Simulation summary

diamond cubic Si, substitutional indium impurity paired with a substitutional zinc impurity (In_Si–Zn_Si), charge 0, spin 1/2, about Cs symmetry, nucleus: Si with 1 Zn at 2.32 Å and 3 Si at 2.33 to 2.36 Å, 4.07 Å from the atom with the most spin by r2SCAN on HSE06 geometries (remark: the cell is far too small for this state; rough, as it's sensitive to the k-mesh; the isotropic part lacks core polarization) => ²⁹Si Fermi contact term 7.42 MHz, anisotropic part b of the silicon-29 hyperfine interaction (where A∥ = a + 2b) -1.18 MHz